DFT results

formula & space group & case & method & remark & result \\
\hline
Si-doped tetragonal ZrO$_{2}$ (P42/nmc) with 6.25% of the cation sites substituted & - & on a (001) polar-phase template at 0% epitaxial strain, in its own energetically favored orientation, one Zr$_{30}$Si$_{2}$O$_{64}$ quasirandom configuration & r2SCAN+rVV10 & the tetragonal cell is distorted, and is tetragonal only on average & Si effective coordination number 4.0; average length of bonds to Si 1.669 angstrom; Zr effective coordination number 6.3; average length of bonds to Zr 2.133 angstrom; O effective coordination number 2.9; average length of bonds to O 2.075 angstrom \\
bare Ru(0001) surface & - & tricarbonyl(trimethylenemethane)ruthenium adsorbed on a full inhibitor layer of bis(dimethylamino)dimethylsilane (bound by SiMe2(NMe2)2 → SiC6H17N2* + ½ H2; 1.9 per nm²), slab cell with a surface area of 1.57 nm² & rev-vdW-DF2//r2SCAN+rVV10 & not checked against measurements & molecular ΔE$_{ads}$ (negative for binding) -0.39 eV \\
gas-phase ion-pair formation e⁻ + Ga(allyl)Me2 → GaMe2⁺ + allyl⁻ + e⁻ & - & - & ωB97M-V//ωB97X-D3(BJ) & not checked against measurements & 0 K thermochemical threshold energy 7.95 eV \\
HCl-treated amorphous InGaZnO$_{4}$ (bare before treatment, 7.7 HCl/nm² adsorbed) & - & removal of one surface atom as InCl3(g), A = 1.16 nm² per surface cell & HSE06//r2SCAN+rVV10 & not checked against measurements; a rebuilt layer, which a real surface needn't reach; an upper bound; one patch of a glass that a learned potential made & removal energy at the easiest site found, with any ligands taken from the surface 1.90 eV \\
gas-phase reaction Si(OEt)4 + H2O → Si(OH)(OEt)3 + EtOH & - & - & transition-state theory on PBE0-D3(BJ) & not checked against measurements; the barrier from the reactants' complex may be much higher & log10 of the pseudo-first-order rate constant in s⁻¹ at 100 Pa of co-reactant and 200 °C -7.7; log10 of the pseudo-first-order rate constant in s⁻¹ at 100 Pa of co-reactant and 300 °C -6.0; log10 of the pseudo-first-order rate constant in s⁻¹ at 100 Pa of co-reactant and 400 °C -4.8 \\
the gas-phase oxidative addition CoCl2 + SiH4 → CoH(SiH3)Cl2 & - & - & transition-state theory with Eckart tunneling on PW6B95-D3(BJ)//ωB97X-D3(BJ) & the same calculation in ωB97M-V missed its lab check on rates; a lower saddle may exist; part of the path wasn't followed, so the barrier may be higher; needs a change of spin, so may be far slower; may be far slower at low pressure; a path in another spin may be far faster & log10 of the rate constant in cm³ molecule⁻¹ s⁻¹ (100 °C, sextet path, high-pressure limit) -64.6; log10 of the rate constant in cm³ molecule⁻¹ s⁻¹ (200 °C, sextet path, high-pressure limit) -53.4; log10 of the rate constant in cm³ molecule⁻¹ s⁻¹ (300 °C, sextet path, high-pressure limit) -45.9; log10 of the rate constant in cm³ molecule⁻¹ s⁻¹ (400 °C, sextet path, high-pressure limit) -40.7 \\
SiF$_{3}$-OSi(OH)$_{3}$ + HF$_{2}$⁻ + NH$_{4}$⁺ reaction (aqueous, Si-O cleavage, SiO$_{2}$ cluster model) & - & extra explicit H2O: 3, etchant: 1 mol/L, preassociated, mechanism: associative & ωB97M-V/C-PCM//B3LYP-D4 & this method missed its lab check & complexation free energy at 25 °C (reactant complex minus separated reactants) 11.7 kJ mol⁻¹; G(TS1) − G(separated reactants) for Si–F bond formation with H transfer at 25 °C 16.5 kJ mol⁻¹; ΔG for forming the first intermediate, an adduct, from the separate reactants at 25 °C -14.0 kJ mol⁻¹; G$_{rel}$ of the second TS (H transfer and Si–F bond formation, 25 °C, zero at the isolated reactants) 10.2 kJ mol⁻¹; Gibbs free energy of the second intermediate (adduct) relative to the separated reactants at 25 °C -18.8 kJ mol⁻¹; ΔG(separated reactants → adduct IM3) at 25 °C -33.4 kJ mol⁻¹ \\
NH$_{3}$ on Cl/Mo(110) at an Cl precoverage of 5.3 atoms/nm² & - & lateral cell area: 1.12 nm² & rev-vdW-DF2 & - & smallest bond length between N of the adsorbate and Mo of the surface 2.30 angstrom; N-H bond length of the adsorbed species 1.02 angstrom \\
β-Si3N4(0001) with 6.0 OH and 6.0 NH per nm², after replacing 6.0 OH per nm² by Cl & - & reaction OH(surface) + HCl(g) → Cl(surface) + H2O(g), 1.50 nm² cell & RPBE//r2SCAN+rVV10 & not checked against measurements; the starting surface has a lower form & mean energy change of the reaction on going from zero to this coverage 0.25 eV; avg. reaction energy, initial coverage 4.0 nm⁻², final coverage as stated 0.26 eV \\
hydrogen interstitial (H_i) in amorphous In-Ga oxide with In:Ga = 3:1 & - & structure 6, 180 atoms per cell & DD-PBE0 + transition-state theory with r2SCAN prefactors & a learned potential made the glass; the activation energy is too high, to judge by measurements & activation energy of the defect's diffusivity at charge +1, 100 to 400 °C 0.92 eV; log10 of the frequency factor D$_{0}$ for diffusion in cm²/s, charge +1, 100–400 °C -2.7 \\
hydroxylated m-ZrO$_{2}$($\bar{1}$11) with 4.5 × 10¹⁴ bridging OH/cm² & - & reaction [C2H5O]* + HfCl4 → Cl* + [C2H5O]HfCl3 at a full inhibitor layer of ethanol (bound by EtOH + OH* → C2H5O* + H2O; 4.5 per nm²), less one molecule per cell,, 1.33 nm² surface unit cell, gas-phase pressure of 10 Pa & transition-state theory on optB88-vdW//r2SCAN+rVV10 & not checked against measurements; no saddle was found; the products lie above the transition state; with estimated vibrations & log10 of net reaction events per site per second at 150 °C, disregarding competing reactions -9.6; log10 of net reaction events per site per second at 250 °C, disregarding competing reactions -4.1; log10 of net reaction events per site per second at 350 °C, disregarding competing reactions -0.4 \\
isolated B⁰–Ba⁰ atom pair & - & most stable electronic state found & scalar-relativistic r2SCAN & - & E(HOMO) at a distance of 0.15 Å -2.50 eV; E(HOMO) at a distance of 0.2 Å -2.53 eV; E(HOMO) at a distance of 0.25 Å -2.60 eV; E(HOMO) at a distance of 0.3 Å -2.75 eV; E(HOMO) at a distance of 0.35 Å -3.01 eV; E(HOMO) at a distance of 0.4 Å -2.55 eV \\
gaseous Pd(OAc)2 & - & - & PBE0-D3(BJ) & - & d_Pd-O (central atom-ligand bond) 2.030 angstrom; q$_{IAO}$ of the central Pd 0.84 e; QTAIM atomic charge q(Pd) at the central atom 0.93 e \\
cod adlayer on Ir(211) & - & 1.82 nm² cell, cod: 1,5-cyclooctadiene & rev-vdW-DF2 & not checked against measurements & average binding energy per adsorbate at 0.5 per nm², with negative meaning bound -3.28 eV; average binding energy per adsorbate at 1.1 per nm², with negative meaning bound -3.25 eV; average binding energy per adsorbate at 1.6 per nm², with negative meaning bound -3.01 eV; average binding energy per adsorbate at 2.2 per nm², with negative meaning bound -2.85 eV; average binding energy per adsorbate at 2.7 per nm², with negative meaning bound -2.36 eV; average binding energy per adsorbate at 3.3 per nm², with negative meaning bound -2.03 eV \\
LiPd & P-6m2 & - & r²SCAN & not checked against measurements & ballistic-limit conductance per cross-sectional area, current crossing the (0001) plane 0.257 ×10¹⁵ S/m²; ballistic-limit conductance per cross-sectional area, current crossing the (10$\bar{1}$0) plane 0.723 ×10¹⁵ S/m²; ballistic-limit conductance per cross-sectional area, current crossing the (11$\bar{2}$0) plane 0.768 ×10¹⁵ S/m²; ballistic-limit conductance per cross-sectional area, current crossing the (10$\bar{1}$1) plane 0.649 ×10¹⁵ S/m²; ⟨G/A⟩ in the ballistic limit, averaged over all plane normals 0.630 ×10¹⁵ S/m² \\
perovskite polymorph of SrSnO$_{3}$ & - & epitaxial (110) film at 0% misfit strain, P$\bar{1}$ symmetry, a$_{pc}$ ≤ b$_{pc}$, single-domain state at 0 K, strain held fixed & LDA & not checked against measurements; functionals give different space groups & through-thickness large-signal dielectric constant κ for a ±1 MV/cm field swing 16.3; P(1 MV/cm) − P(0) along the film normal 1.35 μC cm⁻²; ESD (1 MV/cm, field normal to film) 0.68 J/cm³ \\
isolated V⁰–Pt⁰ atom pair & - & lowest state found, V(r)/(Z_1Z_2e²/4πε_0r) & scalar-relativistic r2SCAN & not checked against measurements; r2SCAN's free V atom has a configuration that isn't the lowest in CCSD(T); lacks spin-orbit coupling, which matters here & Coulomb screening function at an internuclear distance of 1.6 Å 0.000161; Coulomb screening function at an internuclear distance of 1.8 Å -0.000160; Coulomb screening function at an internuclear distance of 2 Å -0.000298 \\
a-Al$_{2}$O$_{3}$ & - & one H2O molecule, static geometry at the minimum-energy site of one simulation cell, centre 1.75 Å from the closest atom of the guest-free glass, closest contact H···O = 1.36 Å & r2SCAN+rVV10 & a learned potential made the glass; bonds of the glass change; for the intact gas, which may also react with the glass & maximum guest harmonic frequency in the frozen-host approximation 2410 cm-1; 2nd highest harmonic frequency from the guest-only partial Hessian 1970 cm-1; harmonic vibrational frequency of the guest's 3rd highest mode with the glass atoms frozen 1620 cm-1; 4th highest harmonic frequency of the guest (host atoms fixed) 1300 cm-1; 5th highest harmonic frequency of the guest (host atoms fixed) 1110 cm-1; 6th highest harmonic frequency of the guest (host atoms fixed) 1020 cm-1 \\
tungsten carbide (WC) & No. 187 & free-standing 0.97 nm diameter [10-10] nanowire, modeled as a periodic W$_{18}$C$_{18}$ cell of 36 atoms & r²SCAN & this method missed its lab check on elements' work functions & electron work function 4.35 eV \\
a shorted capacitor of wurtzite Ga0.67Sc0.33N (0001) between N-ended WN(0001) electrodes & - & 8 cation planes thick, ordered alloy with zigzag chains of the rarer cation, NiAs-type WN strained to fit the film, abrupt single-domain model, at the interface that the polarization points away from & r2SCAN+rVV10 & not checked against measurements; an electrode reconstructed & N$_{contacts}$/A for Sc(film)–W(electrode) 10.6 per nm²; shortest distance from a film scandium atom to an electrode tungsten atom 3.61 angstrom; avg. contact length, film Sc to electrode W 3.72 angstrom \\
Si-terminated C54 TiSi2(111) with a flat, clean surface & - & cut with its top layer 0.28 Å above the next (Si) layer, primitive surface cell, with a the shortest axis and c the longest & LAK + Boltzmann transport & the same calculation in r2SCAN missed its lab check on pure metals & 1 − p, with p the Fuchs specularity parameter (0 for specular reflection) 0.529; one surface's contribution to (ρ − ρ$_{0}$)d in a thick film, averaged over all current directions 12.81 μΩ cm nm; surface-scattering contribution to the resistivity–thickness product per surface, thick-film limit, current along [1$\bar{1}$0] 12.46 μΩ cm nm; added resistivity times thickness per surface of a thick film (current perpendicular to [1-10]) 13.16 μΩ cm nm; pre-relaxation diffuseness 1 - p of electron scattering (0 if perfectly specular) 0.516; thickness-normalized surface resistivity contribution, Δρ·t per surface, thick film, hypothetical perfectly diffuse surface 24.23 μΩ cm nm \\
Pca2₁ ZrO$_{2}$ with 18.8% Sb on cation sites, compensated by vacancies on 4.69% of O sites & - & unstressed, one Zr$_{26}$Sb$_{6}$O$_{61}$ SQS, uniform polarization inversion, SA-type oxygen displacement across the cation planes, Pbcm structure on the path & HSE06 on r2SCAN+rVV10 geometries & - & calculated VBM–CBM gap (at the transition state) 3.16 eV \\
Mo$_{3}$Al & No. 223 & free-standing 0.43 nm thick (100) film, 3-layer slab, Al/Mo-terminated on both sides, transport along the lower-conductivity in-plane <100> direction at 300 K & r²SCAN & not checked against measurements; magnetic here, unlike the bulk, perhaps spuriously; functionals differ widely on its moments & G$_{ball}$/W 3.76 G₀/nm; ballistic conductance per unit area 0.673 ×10¹⁵ S/m²; bulk-normalized ballistic conductance per area 1.17; conductivity ratio σ/σ$_{bulk}$ assuming equal, constant relaxation times 0.933; percentage of ballistic conductance carried by majority-spin electrons 47 % \\
hydroxylated hexagonal La$_{2}$O$_{3}$(0001) at a coverage of 10.0 OH per nm² & - & reaction O-H* + AlMe2Cl → O-AlMeCl* + CH4 (first ligand exchange), lateral cell area of 1.20 nm² & r2SCAN+rVV10 & - & transition-state interatomic distance of the H–C bond made in the reaction 1.58 angstrom; transition-state interatomic distance of the Al–O bond made in the reaction 1.89 angstrom; transition-state interatomic distance of the O–H bond broken in the reaction 1.10 angstrom; transition-state interatomic distance of the Al–C bond broken in the reaction 2.28 angstrom; lower bound on the magnitude of the imaginary frequency at the transition state 551 cm-1 \\
hydroxylated low-quartz SiO$_{2}$(0001) with 9.7 × 10^14 cm⁻² geminal silanols, after adsorbing 2.8 × 10^14 cm⁻² HCl & - & removal of one surface atom as H2O(g), A = 1.44 nm² per surface cell & RPBE//r2SCAN+rVV10 & not checked against measurements; an upper bound & removal energy at the easiest site found, with any ligands taken from the surface 0.63 eV \\
wurtzite CoO(0001) with 5.7 bridging OH per nm² (a model of cobalt's native oxide) versus methylated amorphous SiO2 (a model of SiOCH), with 2.8 Si-CH3 and 1.4 OH per nm² & - & initial uptake of bis(ethylcyclopentadienyl)ruthenium after the inhibitor acetylacetone (enol) (100 Pa; a full layer wherever it stays), precursor supplied at 10 Pa & transition-state theory on optB88-vdW//r2SCAN+rVV10 (no better than guessing on published processes) & r2SCAN+rVV10 missed its lab check on sticking probabilities; first steps on ideal surfaces, not a film's selectivity; one patch of a glass that a learned potential made; the slab may have a lower form; this approach missed its lab check on selectivity; this method nearly closes the oxide's gap; uptake on SiOCH may be too high; uptake on oxidised Co is rough & log₁₀ of the uptake selectivity ratio, oxidized Co over SiOCH, at 250 °C -10.5; log₁₀ of the uptake selectivity ratio, oxidized Co over SiOCH, at 350 °C -9.6 \\
aqueous species InCl$_{3}$(OH)(H$_{2}$O)$_{2}$⁻ & - & singlet state, distorted octahedral geometry & B3LYP-D4/C-PCM with no outer waters & - & shortest bond distance d(In–Cl) 2.489 angstrom; maximum bond length r$_{max}$(In–Cl) 2.509 angstrom; In–OH bond length 2.098 angstrom; d$_{min}$(In–OH2) 2.400 angstrom; longest In–O(H2O) bond 2.420 angstrom \\
one HF molecule on free-standing graphene with a divacancy whose 4 rim atoms are replaced by O & - & at the saddle point for passage through the sheet & r2SCAN+rVV10 & - & centre-of-mass height above the mid-plane of the sheet 0.04 angstrom; COM-to-defect-center distance projected onto the sheet plane 0.08 angstrom; acute angle between the line from the molecule's F to its H and the sheet's normal 66 degrees; q$_{Bader}$(molecule) -0.05 e; shortest contact distance d$_{min}$ from H in the molecule to O in the sheet 1.39 angstrom; F-H bond length in the molecule 0.948 Å \\
gas-phase insertion reaction of SiH$_{2}$ with WOCl$_{4}$ giving WO(SiH$_{2}$Cl)Cl$_{3}$ & - & - & PW6B95-D3(BJ)//ωB97X-D3(BJ) & the same calculation in ωB97M-V missed its lab check on transition metals' reaction enthalpies & molar reaction enthalpy Δ$_{r}$H at T = 298 K -255.9 kJ mol⁻¹ \\
(01$\bar{1}$2) surface of InF$_{3}$ & - & reaction In(C2H5)* + F* + Zn(C2H5)2(g) → In(C2H5)2* + ZnF(C2H5)(g) at a top In atom (originally bonded to 6 F), A = 1.17 nm² per surface cell & rev-vdW-DF2//r2SCAN+rVV10 & not checked against measurements; a state may be metastable & ligand uptake energy (negative = exothermic) 0.60 eV \\
adatom of Au on free-standing pentagonal monolayer PdSe$_{2}$ & - & - & r2SCAN+rVV10 & depends on the cell's size; not checked against measurements & binding energy of the free neutral atom to the sheet (positive if bound) 1.99 eV \\
a-HfO$_{2}$ (6.7 OH/nm²) & - & reaction O-H* + HfCpCl3 → O-Hf(C5H5)Cl2* + HCl (HfCpCl3 = trichloro(cyclopentadienyl)hafnium) at a full inhibitor layer of bis(dimethylamino)dimethylsilane (bound by SiMe2(NMe2)2 + H* → SiC4H12N* + C2H7N; 1.7 per nm²), less one molecule per cell,, 1.19 nm² surface unit cell, gas-phase pressure of 10 Pa & transition-state theory on ωB97M-V//r2SCAN+rVV10 & not checked against measurements; from a constrained structure, not a true saddle; one patch of a glass that a learned potential made; the separated products may be too high; with estimated vibrations & log10 of net reaction events per site per second at 150 °C, disregarding competing reactions 4.1; log10 of net reaction events per site per second at 250 °C, disregarding competing reactions 4.1; log10 of net reaction events per site per second at 350 °C, disregarding competing reactions 3.9 \\